Calculated properties

crystal  symmetry  theory  wavenumber of the lowest-lying optical phonon at the Brillouin zone centre (negative if imaginary) [1/cm]
Ga3AlAs2Sb2  Pmm2  LDA+SOC  50.46